We ran MS1 on Ba1 Hf2 O6 Sn1 (Fm-3m) and found that its directionally averaged hole effective mass (harmonic mean) is 0.872 m0.
We ran r²SCAN on Pt7Ni2 (P-31m) (spins alternating (0001) planes) and found that its electronic density of states near the Fermi level (within about 0.4 eV) is 0.919 states/eV per atom and its largest single-site spin moment (m_max) is 1.188 μB.
We ran r2SCAN+D4 on C4H6N4O3Te2 (P-1) and found that its calculated electronic band gap is 2.79 eV.
When Cu2 S5 Sc2 (P42/m) is calculated with PBEsol, the mean atomic volume is 17.8 A^3/atom.